r²SCAN predicts that the (100) surface of ScMnPt2 in I4/mmm (8.2 Å film) has a mean density of states in a window of roughly ±0.2 eV centred on EF of 0.540 states/eV per atom, a spin polarisation near the Fermi level of -5.00 % and a highest spin magnetic moment among all atomic sites of 4.511 Bohr magnetons.
r2SCAN+rVV10 gives the half-Heusler ZrNiBi(110) surface (6.6 Å film) a work function of 4.1 eV.
HSE06+D3(BJ) predicts that Cd1 O6 Sn5 in P1 has a calculated maximum gap around the Fermi energy of 0.801 eV and a calculated HOMO-LUMO gap of 0.801 eV.
DFT-LDA predicts that a neutral Zn-on-Ru antisite in Al1 Pt1 Ru1 Zn1 in F-43m (32-atom cell, from the pure elements) (remark: doubtful: it includes the strain energy of another functional's geometry) has a defect formation energy of 0.2 eV.
r²SCAN predicts that the (11-20) surface of lead hafnate (PbHfO3) in R-3 (8.5 Å film) has a VBM depth below vacuum of 6.3 eV.
vdW-DF2 predicts that Ba2 F2 Na2 S1 Se1 in Imma (remark: doubtful: it includes the strain energy of another functional's geometry) has an E_mix (ref. BaNaSeF and BaNaSF, both P4/nmm) of 3.332 meV/atom.
HSE12 predicts that a (100) film of PtB (about 8 Å thick, with Pd for the outermost Pt) has a calculated bandgap of 0.0 eV.
WC predicts that Al1 Ga1 O1 Sc6 in F-43m has a ΔHf of -1.0 eV atom⁻¹.